At the DFT (r2SCAN) level, the (10-14) surface of LaMg2Ni9 [R-3m] shows a surface energy of 1.78 J/m2.
At the DFT (r2SCAN) level, the (001) face of LiPdCd<sub>3</sub> [#63] shows a surface energy of 0.84 J/m2.